Simulation summary

[non-SCC DFTB (tight binding)] orthorhombic tridymite (SiO₂) (C222₁), -0.5% biaxial strain in the (001) plane: ΔE vs. the undeformed cell = 0.158 meV per atom, half-trace of the in-plane stress tensor (compression negative) = -0.357 GPa
[r²SCAN] ordered LiMg₀.₅Zn₀.₅N (R3m), +1.5% shear strain between [11-20] and [1-100]: ΔE vs. the undeformed cell = 0.635 meV per atom, shear stress component = 1.374 GPa
[PBEsol] NbP₂ (C2/m), -1% biaxial strain in the (001) plane: ΔE vs. the undeformed cell = 3.138 meV per atom, half-trace of the in-plane stress tensor (compression negative) = -3.123 GPa
[LDA] 3C-SiC (F-43m), +0.75% shear strain between [110] and [001]: ΔE vs. the undeformed cell = 0.452 meV per atom, shear stress component = 1.908 GPa
[r2SCAN+D3(BJ)] Mg2HgZnTe4 (Pmm2), +1.6% biaxial strain in the (100) plane, other dimensions held: ΔE vs. the undeformed cell = 4.936 meV per atom, half-trace of the in-plane stress tensor (compression negative) = 1.482 GPa
[r²SCAN] hexagonal InN, +4.5% shear strain between [1-100] and [0001]: ΔE vs. the undeformed cell = 5.011 meV per atom, shear stress component = 2.273 GPa
[LDA] AgIn₂PSe₂ (I-4m2), +1% biaxial strain in the (001) plane: ΔE vs. the undeformed cell = 0.909 meV per atom, half-trace of the in-plane stress tensor (compression negative) = 0.552 GPa
[r²SCAN] rhombohedral perovskite KNbO₃, +0.8% biaxial strain in the (11-20) plane: ΔE vs. the undeformed cell = 1.056 meV per atom, half-trace of the in-plane stress tensor (compression negative) = 1.917 GPa
[BLYP] polar orthorhombic ZrO₂, +2.4% shear strain between [001] and [010]: ΔE vs. the undeformed cell = 1.573 meV per atom, shear stress component = 1.734 GPa
[r²SCAN] K₂InBiCl₆ (R3), +3.38% shear strain between [11-20] and [0001]: ΔE vs. the undeformed cell = 0.817 meV per atom, shear stress component = 0.227 GPa
[PBEsol] monoclinic Cu₂GeS₃, +1.6% uniaxial strain along [001]: ΔE vs. the undeformed cell = 1.334 meV per atom, σ_uniaxial (tensile > 0) = 1.500 GPa
[rev-vdW-DF2] YScAlN₃ (P3m1), +0.8% uniaxial strain along [1-100]: ΔE vs. the undeformed cell = 0.582 meV per atom, σ_uniaxial (tensile > 0) = 2.125 GPa
[rev-vdW-DF2] Ga₂Te₃ (I4₁md), +1.5% biaxial strain in the (001) plane: ΔE vs. the undeformed cell = 2.679 meV per atom, half-trace of the in-plane stress tensor (compression negative) = 0.812 GPa
[r²SCAN] KPtO₆I (P312), -0.75% biaxial strain in the (11-20) plane: ΔE vs. the undeformed cell = 0.547 meV per atom, half-trace of the in-plane stress tensor (compression negative) = -0.755 GPa
[PBEsol] MgCdZn3S5 (R3m), +2% uniaxial strain along [1-100]: ΔE vs. the undeformed cell = 1.866 meV per atom, σ_uniaxial (tensile > 0) = 1.445 GPa
[rVV10] ZnN₆ (P2₁/c), +1% biaxial strain in the (001) plane: ΔE vs. the undeformed cell = 0.377 meV per atom, half-trace of the in-plane stress tensor (compression negative) = 0.405 GPa
[PET-OMat-S (machine-learned potential)] BeCN₂ (I-4m2), +2% uniaxial strain along [001]: ΔE vs. the undeformed cell = 4.459 meV per atom, σ_uniaxial (tensile > 0) = 7.734 GPa
[PBEsol] GaAl3N2P2 (Pm), +4.5% uniaxial strain along [001]: ΔE vs. the undeformed cell = 14.94 meV per atom, σ_uniaxial (tensile > 0) = 7.308 GPa
[PBEsol] ScGaAlN₃ (Imm2), -0.75% uniaxial strain along [010]: ΔE vs. the undeformed cell = 0.489 meV per atom, σ_uniaxial (tensile > 0) = -2.054 GPa
[r2SCAN+D3(BJ)] As₂Se₃ (C2/m), +1.5% uniaxial strain along [100]: ΔE vs. the undeformed cell = 0.532 meV per atom, σ_uniaxial (tensile > 0) = 0.484 GPa
[r²SCAN] InS (Pnnm), +1.6% biaxial strain in the (001) plane: ΔE vs. the undeformed cell = 3.148 meV per atom, half-trace of the in-plane stress tensor (compression negative) = 1.244 GPa
[LDA] Ge₂N₂O (Imm2), -0.8% biaxial strain in the (001) plane: ΔE vs. the undeformed cell = 1.300 meV per atom, half-trace of the in-plane stress tensor (compression negative) = -1.787 GPa
[r²SCAN] ZnIn₂SnO₆ (R3), +1.2% uniaxial strain along [0001]: ΔE vs. the undeformed cell = 0.935 meV per atom, σ_uniaxial (tensile > 0) = 2.073 GPa
[AM05] CdInGaSe2Te2 (C2), +1.2% uniaxial strain along [001]: ΔE vs. the undeformed cell = 0.333 meV per atom, σ_uniaxial (tensile > 0) = 0.337 GPa
[r²SCAN] ordered Cd₀.₅Zn₀.₅Sn₀.₅Ge₀.₅O₂ (Pm), +4.5% shear strain between [010] and [001]: ΔE vs. the undeformed cell = 1.873 meV per atom, shear stress component = 0.911 GPa
[r²SCAN] C (Fd-3m), +3% biaxial strain in the (110) plane, other dimensions held: ΔE vs. the undeformed cell = 37.81 meV per atom, half-trace of the in-plane stress tensor (compression negative) = 33.55 GPa
[rVV10] In2PbGeTe2 (Cm), +2% biaxial strain in the (001) plane: ΔE vs. the undeformed cell = 5.331 meV per atom, half-trace of the in-plane stress tensor (compression negative) = 1.143 GPa
[PET-MAD-S 1.6+D3(BJ) (machine-learned potential)] BeZnGe₂As₄ (I-4), +2.25% shear strain between [100] and [001]: ΔE vs. the undeformed cell = 1.972 meV per atom, shear stress component = 1.329 GPa
[PBEsol] Ba2Cu2STeSe (Cm), +1% biaxial strain in the (001) plane: ΔE vs. the undeformed cell = 1.109 meV per atom, half-trace of the in-plane stress tensor (compression negative) = 0.698 GPa
[MACE-MPA-0 (machine-learned potential)] tetrataenite (NiFe), +1.5% uniaxial strain along [100]: ΔE vs. the undeformed cell = 1.923 meV per atom, σ_uniaxial (tensile > 0) = 3.514 GPa
[PET-OMAD-S (machine-learned potential)] Mg₂Pb₃ (R-3m), +3.6% shear strain between [0001] and [11-20]: ΔE vs. the undeformed cell = 0.133 meV per atom, shear stress component = -0.001 GPa
[BEEF-vdW] ordered Ga₀.₅In₀.₅As₀.₅Sb₀.₅ (P3m1), +1.5% biaxial strain in the (11-20) plane: ΔE vs. the undeformed cell = 3.681 meV per atom, half-trace of the in-plane stress tensor (compression negative) = 1.321 GPa